Calculated properties

DFT-r2SCAN run on orthorhombic BaSrScAlPo5 [Cmc21] finished: volume = 36.4 Å³/atom
r2SCAN+rVV10 run on CdSc2Se4 [Fd-3m] finished: volume = 25.3 Å³/atom